DFT results

Calculations on an ordered monolayer of the thiol C12H23F3S (R-SH → RS* + H*, R = 12,12,12-trifluorododecyl, H* on a surface anion) on bare GaN(10-10) (2.43 molecules per nm², 2 per cell) with optB88-vdW on rev-vdW-DF2 geometries (remark: this kind of calculation missed its lab check; such changes were mostly too negative) yield a coating-induced work function change Δφ from the vacuum level shift under flat-band conditions of -0.58 eV.

With rev-vdW-DF2, we obtain for an ordered monolayer of the alcohol C18H38O (R-OH → RO* + ½ H2, R = octadecyl) on clean gold (111) surface (packing density 4.58 molecules/nm², 1 per supercell) (remark: this kind of calculation missed its lab check; such changes were mostly too negative; without the herringbone reconstruction) a WF shift vs. uncoated substrate of -0.93 eV.

Calculations on an ordered monolayer of the phosphonic acid C18H39O3P (R-PO(OH)2 → RPO3H* + ½ H2, R = octadecyl) on clean TiN(100) surface (packing density 3.2 molecules/nm², 2 per supercell) with optB88-vdW on rev-vdW-DF2 geometries (remark: this kind of calculation missed its lab check; such changes were mostly too negative; noisy by about 0.05 eV) yield a WF shift vs. uncoated substrate of 0.36 eV.

With BEEF-vdW on rev-vdW-DF2 geometries, we obtain for an ordered monolayer of the thiol C12H26S (R-SH → RS* + ½ H2, R = dodecyl) on clean titanium (0001) surface (packing density 3.85 molecules/nm², 2 per supercell) (remark: this kind of calculation missed its lab check; r2SCAN+rVV10's magnetism here may be an artefact; such changes were mostly too negative; without spin, though the layer may be magnetic) a WF shift vs. uncoated substrate of -1.64 eV.

With BEEF-vdW on rev-vdW-DF2 geometries, we obtain for an ordered monolayer of the silanetriol C11H27NO3Si (O-H* + R-Si(OH)3 → O-Si(OH)2R* + H2O, R = 11-aminoundecyl) on 4H-SiC(0001), with one OH on each top Si atom (4.07 molecules per nm², 1 per cell) (remark: this kind of calculation missed its lab check; on the hexagonally stacked one of this polytype's two terraces; such changes were mostly too negative; the silanes aren't cross-linked; the uncoated slab has two close forms, which differ in work function) a coating-induced work function change Δφ from the vacuum level shift under flat-band conditions of -0.23 eV.

With optB88-vdW on rev-vdW-DF2 geometries, we obtain for an ordered monolayer of the carboxylic acid C12H25NO2 (R-COOH → RCOO* + ½ H2, R = 11-aminoundecyl) on bare Ru(0001) (4.54 molecules per nm², 2 per cell) (remark: this kind of calculation missed its lab check; such changes were mostly too negative; noisy by about 0.05 eV) a WF shift vs. uncoated substrate of -2.39 eV.

Calculations on an ordered monolayer of the carboxylic acid C19H38O2 (R-COOH → RCOO* + ½ H2, R = octadecyl) on bare WC(0001), ending in W (packing density 4.55 molecules/nm², 1 per supercell) with BEEF-vdW on rev-vdW-DF2 geometries (remark: this kind of calculation missed its lab check; such changes were mostly too negative; a carboxylate has bent over, and binds through its carbon too) yield a WF shift vs. uncoated substrate of -0.49 eV.

Calculations on an ordered monolayer of the sulfonic acid C10H5F17O3S (R-SO3H → RSO3* + H*, R = 1H,1H,2H,2H-perfluorodecyl, H* on a surface anion) on bare wurtzite ZnO(101̄0) (packing density 2.98 molecules/nm², 1 per supercell) with r2SCAN+rVV10 on rev-vdW-DF2 geometries (remark: this kind of calculation missed its lab check; such changes were mostly too negative) yield a coating-induced work function change Δφ from the vacuum level shift under flat-band conditions of 0.79 eV.

Calculations on an ordered monolayer of the amine C4H11N (R-NH2 → RNH2*, R = butyl) on bare Cu(110) (5.58 molecules per nm², 1 per cell) with r2SCAN+rVV10 on rev-vdW-DF2 geometries (remark: this kind of calculation missed its lab check; such changes were mostly too negative; a thicker slab binds a little more weakly) yield a WF shift vs. uncoated substrate of -2.75 eV.

With r2SCAN+rVV10 on rev-vdW-DF2 geometries, we obtain for an ordered monolayer of the alcohol C12H26O (R-OH → RO* + ½ H2, R = dodecyl) on clean cobalt (0001) surface (packing density 5.44 molecules/nm², 2 per supercell) (remark: this kind of calculation missed its lab check; such changes were mostly too negative) a WF shift vs. uncoated substrate of -2.16 eV.

With optB88-vdW on rev-vdW-DF2 geometries, we obtain for an ordered monolayer of the carboxylic acid C9H18O2 (R-COOH → RCOO* + ½ H2, R = octyl) on clean iridium (111) surface (packing density 3.93 molecules/nm², 1 per supercell) (remark: this kind of calculation missed its lab check; such changes were mostly too negative; noisy by about 0.05 eV) a WF shift vs. uncoated substrate of -2.04 eV.

Calculations on an ordered monolayer of the sulfonic acid C8H18O3S (R-SO3H → RSO3* + H*, R = octyl, H* on a surface anion) on uncoated beta-Ga₂O₃(010) (packing density 4.37 molecules/nm², 3 per supercell) with optB88-vdW on rev-vdW-DF2 geometries (remark: this kind of calculation missed its lab check; such changes were mostly too negative) yield a coating-induced work function change Δφ from the vacuum level shift under flat-band conditions of -1.21 eV.

Calculations on an ordered monolayer of the alcohol C10H5F17O (R-OH → RO* + H*, R = 1H,1H,2H,2H-perfluorodecyl, H* on a surface anion) on clean AlN(101̄0) surface (packing density 2.16 molecules/nm², 1 per supercell) with BEEF-vdW on rev-vdW-DF2 geometries (remark: this kind of calculation missed its lab check; such changes were mostly too negative) yield a coating-induced work function change Δφ from the vacuum level shift under flat-band conditions of -0.32 eV.

Calculations on an ordered monolayer of the sulfonic acid C4H10O3S (R-SO3H → RSO3* + ½ H2, R = butyl) on clean tantalum (110) surface (packing density 3.72 molecules/nm², 2 per supercell) with BEEF-vdW on rev-vdW-DF2 geometries (remark: this kind of calculation missed its lab check; such changes were mostly too negative) yield a WF shift vs. uncoated substrate of -3.03 eV.

Calculations on an ordered monolayer of the carboxylic acid C11H5F17O2 (R-COOH → RCOO* + ½ H2, R = 1H,1H,2H,2H-perfluorodecyl) on clean rhodium (111) surface (packing density 2.68 molecules/nm², 1 per supercell) with optB88-vdW on rev-vdW-DF2 geometries (remark: this kind of calculation missed its lab check; such changes were mostly too negative; noisy by about 0.05 eV) yield a WF shift vs. uncoated substrate of -0.80 eV.

Calculations on an ordered monolayer of the alcohol C10H5F17O (R-OH → RO* + H*, R = 1H,1H,2H,2H-perfluorodecyl, H* on a surface anion) on bare tetragonal SrTiO3(001), TiO2-ended (packing density 1.65 molecules/nm², 1 per supercell) with rev-vdW-DF2 (remark: this kind of calculation missed its lab check; such changes were mostly too negative) yield a coating-induced work function change Δφ from the vacuum level shift under flat-band conditions of -0.03 eV.

Calculations on an ordered monolayer of C6H6O (R-OH → RO* + H*, R = phenyl, H* on a surface anion) on clean (001) surface of monoclinic WO₃ (packing density 3.69 molecules/nm², 2 per supercell) with optB88-vdW on rev-vdW-DF2 geometries (remark: this kind of calculation missed its lab check; such changes were mostly too negative; protons moved, so the layer isn't quite the equation's product) yield a coating-induced work function change Δφ from the vacuum level shift under flat-band conditions of -1.30 eV.

Calculations on an ordered monolayer of the carboxylic acid C11H5F17O2 (R-COOH → RCOO* + H*, R = 1H,1H,2H,2H-perfluorodecyl, H* on a surface anion) on alpha-phase Al₂O₃ with a clean exposed (11̄02) plane (packing density 2.74 molecules/nm², 2 per supercell) with rev-vdW-DF2 (remark: this kind of calculation missed its lab check; such changes were mostly too negative) yield a coating-induced work function change Δφ from the vacuum level shift under flat-band conditions of -0.34 eV.

Calculations on an ordered monolayer of the alkyne C12H5F17 (R-C≡CH → RCC* + ½ H2, R = 1H,1H,2H,2H-perfluorodecyl) on clean aluminum (111) surface (packing density 2.9 molecules/nm², 1 per supercell) with optB88-vdW on rev-vdW-DF2 geometries (remark: this kind of calculation missed its lab check; such changes were mostly too negative; noisy by about 0.05 eV; a thicker slab binds a little more weakly) yield a WF shift vs. uncoated substrate of 0.42 eV.

With BEEF-vdW on rev-vdW-DF2 geometries, we obtain for an ordered monolayer of the carboxylic acid C7H5F9O2 (R-COOH → RCOO* + H*, R = 1H,1H,2H,2H-perfluorohexyl, H* on a surface anion) on clean rutile SnO₂(110) slab (packing density 1.86 molecules/nm², 2 per supercell) (remark: this kind of calculation missed its lab check; sensitive to the slab's thickness; such changes were mostly too negative) a coating-induced work function change Δφ from the vacuum level shift under flat-band conditions of -1.48 eV.

Calculations on an ordered monolayer of the phosphonic acid C4H11O3P (R-PO(OH)2 → RPO3H* + ½ H2, R = butyl) on clean θ-TaN(0001) slab terminated in Ta (packing density 3.36 molecules/nm², 1 per supercell) with BEEF-vdW on rev-vdW-DF2 geometries (remark: this kind of calculation missed its lab check; such changes were mostly too negative; a packing that reacted further is lower, so the layer may not last) yield a WF shift vs. uncoated substrate of -2.85 eV.

With optB88-vdW on rev-vdW-DF2 geometries, we obtain for an ordered monolayer of the thiol C2H6S (R-SH → RS* + ½ H2, R = ethyl) on clean RuAl(110) surface (packing density 5.32 molecules/nm², 2 per supercell) (remark: this kind of calculation missed its lab check; r2SCAN+rVV10's magnetism here may be an artefact; such changes were mostly too negative; noisy by about 0.05 eV) a WF shift vs. uncoated substrate of -1.33 eV.

With BEEF-vdW on rev-vdW-DF2 geometries, we obtain for an ordered monolayer of the carboxylic acid C7HF5O2 (R-COOH → RCOO* + ½ H2, R = pentafluorophenyl) on bare NiAl(110) (3.46 molecules per nm², 2 per cell) (remark: this kind of calculation missed its lab check; such changes were mostly too negative) a WF shift vs. uncoated substrate of -0.19 eV.

With BEEF-vdW on rev-vdW-DF2 geometries, we obtain for an ordered monolayer of the thiol C10H5F17S (R-SH → RS* + H*, R = 1H,1H,2H,2H-perfluorodecyl, H* on a surface anion) on clean rutile TiO₂(110) slab (packing density 3.49 molecules/nm², 2 per supercell) (remark: this kind of calculation missed its lab check; sensitive to the slab's thickness; such changes were mostly too negative; protons moved, so the layer isn't quite the equation's product) a coating-induced work function change Δφ from the vacuum level shift under flat-band conditions of 0.27 eV.

Calculations on an ordered monolayer of the aminosilane C10H17NSi (O-H* + R-SiMe2(NMe2) → O-SiMe2R* + HNMe2, R = phenyl) on Si(111), with one OH on each top Si atom (packing density 3.13 molecules/nm², 2 per supercell) with r2SCAN+rVV10 on rev-vdW-DF2 geometries (remark: this kind of calculation missed its lab check; such changes were mostly too negative; includes a rearrangement of the surface) yield a coating-induced work function change Δφ from the vacuum level shift under flat-band conditions of -0.26 eV.

Calculations on an ordered monolayer of the alkene C8H8 (Ge-H* + R-CH=CH2 → Ge-CH2CH2R*, R = phenyl) on H–Ge(111) (one H on each surface Ge) (packing density 4.81 molecules/nm², 2 per supercell) with rev-vdW-DF2 (remark: this kind of calculation missed its lab check; such changes were mostly too negative) yield a coating-induced work function change Δφ from the vacuum level shift under flat-band conditions of -0.66 eV.

With BEEF-vdW on rev-vdW-DF2 geometries, we obtain for an ordered monolayer of the thiol C6HF5S (R-SH → RS* + ½ H2, R = pentafluorophenyl) on clean tungsten (110) surface (packing density 3.54 molecules/nm², 2 per supercell) (remark: this kind of calculation missed its lab check; such changes were mostly too negative; a packing with broken molecules is lower, so the layer may not last) a WF shift vs. uncoated substrate of 0.14 eV.

Calculations on an ordered monolayer of the thiol C11H25NS (R-SH → RS* + ½ H2, R = 11-aminoundecyl) on clean nickel (111) surface (packing density 5.5 molecules/nm², 2 per supercell) with BEEF-vdW on rev-vdW-DF2 geometries (remark: this kind of calculation missed its lab check; such changes were mostly too negative) yield a WF shift vs. uncoated substrate of -1.47 eV.

Calculations on an ordered monolayer of the phosphonic acid C12H27O3P (R-PO(OH)2 → RPO3H* + ½ H2, R = dodecyl) on bare TiC(100) (3.06 molecules per nm², 2 per cell) with optB88-vdW on rev-vdW-DF2 geometries (remark: this kind of calculation missed its lab check; such changes were mostly too negative; noisy by about 0.05 eV) yield a WF shift vs. uncoated substrate of -0.22 eV.

Calculations on an ordered monolayer of the phosphonic acid C7H9O3P (R-PO(OH)2 → RPO3H* + ½ H2, R = benzyl) on clean silver (111) surface (packing density 3.97 molecules/nm², 2 per supercell) with BEEF-vdW on rev-vdW-DF2 geometries (remark: this kind of calculation missed its lab check; such changes were mostly too negative) yield a WF shift vs. uncoated substrate of -0.27 eV.

With BEEF-vdW on rev-vdW-DF2 geometries, we obtain for an ordered monolayer of the amine C4H11N (R-NH2 → RNH2*, R = butyl) on clean niobium (110) surface (packing density 3.72 molecules/nm², 2 per supercell) (remark: this kind of calculation missed its lab check; such changes were mostly too negative) a WF shift vs. uncoated substrate of -2.30 eV.

Calculations on an ordered monolayer of the carboxylic acid C7H5F9O2 (R-COOH → RCOO* + H*, R = 1H,1H,2H,2H-perfluorohexyl, H* on a surface anion) on clean (1̄11) surface of monoclinic HfO₂ (packing density 2.29 molecules/nm², 1 per supercell) with r2SCAN+rVV10 on rev-vdW-DF2 geometries (remark: this kind of calculation missed its lab check; such changes were mostly too negative) yield a coating-induced work function change Δφ from the vacuum level shift under flat-band conditions of -0.38 eV.